We ran DFT (LDA) on an ultrathin sheet of SnPtS4 in P2/m (2 layers) and found that its electron effective mass is 0.70 m₀.